C15 ScAl2, r2SCAN structure by HSE06 + Boltzmann transport with a constant mean free path (remark: not checked against measurements) => orbital MR (B ⊥ I, Bλ = 100 T nm, three-axis average) 1.2 %, orbital MR (B ⊥ I, Bλ = 1000 T nm, three-axis average) 41 %, three-axis-averaged longitudinal orbital magnetoresistance at Bλ = 100 T·nm 0.89 %, three-axis-averaged longitudinal orbital magnetoresistance at Bλ = 1000 T·nm 23 %
filled skutterudite Fe4LaP12, r2SCAN structure by HSE06 + Boltzmann transport with a constant mean free path (remark: not checked against measurements) => orbital MR (B ⊥ I, Bλ = 100 T nm, three-axis average) 0.53 %, orbital MR (B ⊥ I, Bλ = 1000 T nm, three-axis average) 23 %, three-axis-averaged longitudinal orbital magnetoresistance at Bλ = 100 T·nm 0.44 %, three-axis-averaged longitudinal orbital magnetoresistance at Bλ = 1000 T·nm 19 %
Mg3TiNi2 (space group Fd-3m), r2SCAN structure by HSE06 + Boltzmann transport with a constant mean free path (remark: not checked against measurements) => orbital MR (B ⊥ I, Bλ = 100 T nm, three-axis average) 2.2 %, orbital MR (B ⊥ I, Bλ = 1000 T nm, three-axis average) 45 %, three-axis-averaged longitudinal orbital magnetoresistance at Bλ = 100 T·nm 0.81 %, three-axis-averaged longitudinal orbital magnetoresistance at Bλ = 1000 T·nm 18 %
FeSi-type ZrSb, r2SCAN structure by r²SCAN with spin–orbit coupling + Boltzmann transport with a constant mean free path (remark: not checked against measurements) => orbital MR (B ⊥ I, Bλ = 100 T nm, three-axis average) 1.7 %, orbital MR (B ⊥ I, Bλ = 1000 T nm, three-axis average) 33 %, three-axis-averaged longitudinal orbital magnetoresistance at Bλ = 100 T·nm 0.16 %, three-axis-averaged longitudinal orbital magnetoresistance at Bλ = 1000 T·nm 2.6 %
ZrIr intermetallic (space group No. 63), r2SCAN structure, axes a < c < b by r²SCAN + Boltzmann transport with a constant mean free path (remark: not checked against measurements) => orbital MR (B ⊥ I, Bλ = 100 T nm, three-axis average) 1.4 %, orbital MR (B ⊥ I, Bλ = 1000 T nm, three-axis average) 46 %, three-axis-averaged longitudinal orbital magnetoresistance at Bλ = 100 T·nm 0.50 %, three-axis-averaged longitudinal orbital magnetoresistance at Bλ = 1000 T·nm 7.4 %
molybdenum (Mo), r2SCAN structure by HSE06 + Boltzmann transport with a constant mean free path (remark: not checked against measurements) => orbital MR (B ⊥ I, Bλ = 100 T nm, three-axis average) 0.71 %, orbital MR (B ⊥ I, Bλ = 1000 T nm, three-axis average) 27 %, three-axis-averaged longitudinal orbital magnetoresistance at Bλ = 100 T·nm 0.047 %, three-axis-averaged longitudinal orbital magnetoresistance at Bλ = 1000 T·nm 1.1 %
Ta3Al2C (tantalum aluminum carbide) (space group No. 213), r2SCAN structure by HSE06 + Boltzmann transport with a constant mean free path (remark: not checked against measurements) => orbital MR (B ⊥ I, Bλ = 100 T nm, three-axis average) 4.4 %, orbital MR (B ⊥ I, Bλ = 1000 T nm, three-axis average) 160 %, three-axis-averaged longitudinal orbital magnetoresistance at Bλ = 100 T·nm 1.7 %, three-axis-averaged longitudinal orbital magnetoresistance at Bλ = 1000 T·nm 23 %
tetragonal pentatungsten trisilicide, r2SCAN structure by HSE06 + Boltzmann transport with a constant mean free path (remark: not checked against measurements) => orbital MR (B ⊥ I, Bλ = 100 T nm, three-axis average) 1.8 %, orbital MR (B ⊥ I, Bλ = 1000 T nm, three-axis average) 49 %, three-axis-averaged longitudinal orbital magnetoresistance at Bλ = 100 T·nm 0.65 %, three-axis-averaged longitudinal orbital magnetoresistance at Bλ = 1000 T·nm 11 %
LuHCl (space group R-3m), r2SCAN structure by r²SCAN + Boltzmann transport with a constant mean free path (remark: not checked against measurements; without dispersion, so weakly bound layers or chains may lie too far apart) => orbital MR (B ⊥ I, Bλ = 100 T nm, three-axis average) 0.94 %, orbital MR (B ⊥ I, Bλ = 1000 T nm, three-axis average) 63 %, three-axis-averaged longitudinal orbital magnetoresistance at Bλ = 100 T·nm 0.13 %, three-axis-averaged longitudinal orbital magnetoresistance at Bλ = 1000 T·nm 2.0 %
Li2IrIn (space group F-43m), r2SCAN structure by LAK + Boltzmann transport with a constant mean free path (remark: not checked against measurements) => orbital MR (B ⊥ I, Bλ = 100 T nm, three-axis average) 0.55 %, orbital MR (B ⊥ I, Bλ = 1000 T nm, three-axis average) 20 %, three-axis-averaged longitudinal orbital magnetoresistance at Bλ = 100 T·nm 0.23 %, three-axis-averaged longitudinal orbital magnetoresistance at Bλ = 1000 T·nm 5.3 %
TiNi2Cu intermetallic (space group No. 59), r2SCAN structure, axes a < c < b by LAK + Boltzmann transport with a constant mean free path (remark: not checked against measurements) => orbital MR (B ⊥ I, Bλ = 100 T nm, three-axis average) 0.66 %, orbital MR (B ⊥ I, Bλ = 1000 T nm, three-axis average) 26 %, three-axis-averaged longitudinal orbital magnetoresistance at Bλ = 100 T·nm 0.27 %, three-axis-averaged longitudinal orbital magnetoresistance at Bλ = 1000 T·nm 7.3 %
MnP-type nickel monosilicide, r2SCAN structure, axes b < a < c by LAK + Boltzmann transport with a constant mean free path (remark: not checked against measurements) => orbital MR (B ⊥ I, Bλ = 100 T nm, three-axis average) 1.1 %, orbital MR (B ⊥ I, Bλ = 1000 T nm, three-axis average) 26 %, three-axis-averaged longitudinal orbital magnetoresistance at Bλ = 100 T·nm 0.34 %, three-axis-averaged longitudinal orbital magnetoresistance at Bλ = 1000 T·nm 8.2 %
Sc3NiSi3 (scandium nickel silicide) (space group No. 12), r2SCAN structure, axes b < a < c by PBEsol + Boltzmann transport with a constant mean free path (remark: not checked against measurements) => orbital MR (B ⊥ I, Bλ = 100 T nm, three-axis average) 2.1 %, orbital MR (B ⊥ I, Bλ = 1000 T nm, three-axis average) 47 %, three-axis-averaged longitudinal orbital magnetoresistance at Bλ = 100 T·nm 1.2 %, three-axis-averaged longitudinal orbital magnetoresistance at Bλ = 1000 T·nm 28 %
Na3AgIn2 (space group Fd-3m), r2SCAN structure by HSE06 + Boltzmann transport with a constant mean free path (remark: not checked against measurements) => orbital MR (B ⊥ I, Bλ = 100 T nm, three-axis average) 4.0 %, orbital MR (B ⊥ I, Bλ = 1000 T nm, three-axis average) 59 %, three-axis-averaged longitudinal orbital magnetoresistance at Bλ = 100 T·nm 2.0 %, three-axis-averaged longitudinal orbital magnetoresistance at Bλ = 1000 T·nm 24 %
filled skutterudite SnCo4Sb12, r2SCAN structure by HSE06 + Boltzmann transport with a constant mean free path (remark: not checked against measurements) => orbital MR (B ⊥ I, Bλ = 100 T nm, three-axis average) 3.6 %, orbital MR (B ⊥ I, Bλ = 1000 T nm, three-axis average) 69 %, three-axis-averaged longitudinal orbital magnetoresistance at Bλ = 100 T·nm 1.9 %, three-axis-averaged longitudinal orbital magnetoresistance at Bλ = 1000 T·nm 23 %
cobalt diarsenide (CoAs2) (space group No. 58), r2SCAN structure, axes c < a < b by PBEsol + Boltzmann transport with a constant mean free path (remark: not checked against measurements) => orbital MR (B ⊥ I, Bλ = 100 T nm, three-axis average) 0.34 %, orbital MR (B ⊥ I, Bλ = 1000 T nm, three-axis average) 15 %, three-axis-averaged longitudinal orbital magnetoresistance at Bλ = 100 T·nm 0.22 %, three-axis-averaged longitudinal orbital magnetoresistance at Bλ = 1000 T·nm 12 %